Calculated properties

optB88-vdW run on NaCl-type CeS (remark: in its own antiferromagnetic order) finished: total magnetic moment per atom = 0.00 μB/atom
rVV10 run on Sr in Fm-3m finished: total magnetic moment per atom = 0.00 μB/atom
LAK run on B1 CeN finished: total magnetic moment per atom = 0.45 μB/atom
r2SCAN0 run on mullite-type Bi2Fe4O9 (remark: in its own antiferromagnetic order) finished: total magnetic moment per atom = 0.00 μB/atom
BLYP run on Cr2(SO4)3 in R-3 (remark: in its own antiferromagnetic order) finished: total magnetic moment per atom = 0.00 μB/atom
HSE06 run on L21 Pd2TiSn finished: total magnetic moment per atom = 0.06 μB/atom
r2SCAN run on CrSi in P213 finished: total magnetic moment per atom = 0.30 μB/atom
B3LYP run on Heusler Co2FeSi finished: total magnetic moment per atom = 1.50 μB/atom; vs measured: saturation moment per atom = 1.5 μB (L2_1, ordered bulk samples)